bare (100)-oriented MgO surface, ordered monolayer of the amine C18H39N (R-NH2 → RNH2*, R = octadecyl), 3.79 molecules per nm², 1 per cell by r2SCAN+rVV10 on rev-vdW-DF2 geometries (remark: not checked against measurements) → per-molecule reaction energy ΔEr (from the uncoated surface and gaseous reactant, ΔEr < 0 favorable) -2.21 eV
the reaction RhCl(PF3)2* → RhCl(PF3)* + PF3* on Rh(111) precovered with 12.7 H per nm², 1.57 nm² cell by harmonic transition-state theory on RPBE//rev-vdW-DF2 (remark: the barrier may be too high, as the path starts above the reactants' lowest state; may be too fast, as any rise to the separated fragments isn't counted) → log10 of the forward rate coefficient in s⁻¹ at 200 °C 2.9, log10 of the forward rate coefficient in s⁻¹ at 300 °C 4.5, log10 of the forward rate coefficient in s⁻¹ at 400 °C 5.6, log10 of the reactive sticking coefficient at 300 °C, neglecting site blocking by the layer -3.9
boundary diffusion of Co in hcp Ru along the (11-24)[1-100] symmetric tilt boundary by DFT-PBEsol (remark: the same calculation in r2SCAN missed its lab check) → segregation energy from the Ru lattice interior, most stable bulk site as reference (negative = stable segregation) -0.36 eV
H–Si(100)(2×1) with one Si–H bond per dimer atom, band of the antisymmetric C-H stretch of CH3 bonded to N (the lower in wavenumber of 2 such; 2 modes per cell) at the reacting site after the step Si-H* + Mo(NtBu)2(NMe2)2 → Si-Mo(NtBu)2(NMe2)* + HNMe2, 1.2 nm² cell by DFT-PBEsol (remark: not checked against measurements; the product may have lower forms; rough, from few k-points) → IR intensity per cell summed over both in-plane directions 28 km/mol
monoclinic O2Zr, La–N complex (LaZr–NO), charge +3, spin 1/2, on the O site with 3 Zr at a mean 2.09 Å, about C1 symmetry, nucleus: O with 1 N at 1.34 Å, 2 Zr at 2.19 to 2.44 Å and 1 La at 2.40 Å, 1.34 Å from the atom with the most spin by DFT-HSE06 → Fermi contact hyperfine coupling a_iso of ¹⁷O -16.2 MHz, axial component of the ¹⁷O hyperfine tensor, (A∥ − A_iso)/2 -28.3 MHz, ¹⁷O CQ -11.8 MHz, asymmetry parameter η 0.42, integrated spin magnetization in the atom's Voronoi volume 0.151 electrons, s contribution to the site's PAW-sphere spin magnetisation 0.002 electrons
amorphous phase of In-Ga-Zn-O with 3:1:1 cation stoichiometry, Zn atom (bonded to 4 O; to 5 O without the defect; 3.49 Å from the defect) at interstitial H (charge +1; as a hydroxyl; nearest metals In at 2.4 Å, Zn at 2.5 Å, Zn at 2.6 Å, In at 2.6 Å and In at 2.6 Å) by HSE06 on r2SCAN geometries (remark: such values missed their lab check; a learned potential made the glass) → C_Q(⁶⁷Zn) 18.5 MHz
Mn_Mo in Mo(111) (site depth 2.5 Å) by r2SCAN+rVV10 on rescaled rev-vdW-DF2 geometries (remark: the same calculation in rev-vdW-DF2 missed its lab check on pure metals; its moment differs between functionals, so its structure may too) → substitutional incorporation energy of an isolated Mn atom, with the displaced Mo placed in solid Mo -2.85 eV, energy of segregation from the corresponding site 5.2 Å deep to this site (negative if favorable) -0.07 eV
Ge(100)-(2×1), with one H on each dimer atom, band of the twist of CH2 bonded to C and N (one mode per cell) at the reacting site after the step Ge-H* + Hf(NEtMe)4 → Ge-NEtMe* + HfH(NEtMe)3, 1.3 nm² cell by DFT-PBEsol (remark: not checked against measurements; the product may have lower forms; rough, from few k-points) → IR intensity per cell summed over both in-plane directions 28 km/mol